formula; symmetry; case; theory; result
lithium lead niobium oxide Li5PbNb2O8; P2; pair arrangement: intermediate; TM; "calculated widest gap near the Fermi level 1.939 eV; calculated gap between filled and empty levels 0.000 eV"
Pt5Cu2Ga; Pbam; Ag substituting for Cu, 1 in 8; r2SCAN; substitution energy 0.71 eV
Ti2Pd3Au4 intermetallic; C2/m; -; r2SCAN; formation energy -0.48 eV per atom
sodium silver indium telluride NaAgIn2Te4; I-42m; (100) face, 12.8 Å slab; PBEsol; ionization energy 4.73 eV
PdCr2Te4; I41/amd; -; PBEsol; "density of states within about 0.4 eV of the Fermi level 0.532 states/eV per atom; spin polarisation near the Fermi level 19.85 %; largest spin moment on one atom 2.860 μB"
Ti5Si3 (pentatitanium trisilicide); P63/mcm; copper replacing titanium (CuTi) (15-fold site), on 1 of 20 sublattice sites; SevenNet-l3i5 (machine-learned potential); substitution energy 1.77 eV
Zr2InC; R-3m; Ag substituting for In, 1 in 7; HSE06; substitution energy 1.10 eV
CoPdNi4 intermetallic; P3m1; -; AM05; "density of states within about 0.2 eV of the Fermi level 1.433 states/eV per atom; spin polarisation near the Fermi level -74.88 %; largest spin moment on one atom 1.689 μB"
CaHfCu4Al2 intermetallic; P-6m2; neutral calcium-on-hafnium antisite (CaHf), 32-atom supercell; r2SCAN; "mean outward shift of the defect site's first shell of neighbours 0.068 Å; largest shift of a host atom 0.129 Å"
tungsten molybdenum vanadium telluride W2MoVTe8; Imm2; neutral tungsten vacancy (Vac_W), 24-atom supercell; rVV10; "density of states within about 0.4 eV of the Fermi level 0.640 states/eV per atom; spin polarisation near the Fermi level -7.42 %; net spin moment of the cell 1.461 μB; largest spin moment on one atom 0.732 μB"
Ti8CuNi2Pt intermetallic; I4/mmm; -; AM05; volume 14.7 Å³ per atom
Cs2RuF2Br4; I4/mmm; -; r2SCAN; "hole mass (harmonic mean over directions) 2.715 m_e; largest spin moment on one atom 1.635 μB"